Calculated properties

Compound & Case & Method & Remark & Stable charge from the valence band maximum to the conduction band minimum of ZnO [e] \\
\hline
V_O near the amorphous-Al$_{2}$O$_{3}$/ZnO(11$\bar{2}$0) interface & within non-crystalline Al$_{2}$O$_{3}$, 0.5 Å from interface no. 1 & TASK & one site in one model; shallow levels aren't counted; a lower structure may be missing & 2 \\